Simulation summary

1. orthorhombic ordered Zr0.75Ti0.25Ni2 (Immm): GGA-PBEsol (remark: doubtful: the cell and its end members may not have kept one structure) ΔH_mix relative to TiNi2 (I4/mmm) and ZrNi2 (I4/mmm) 10.77 meV/atom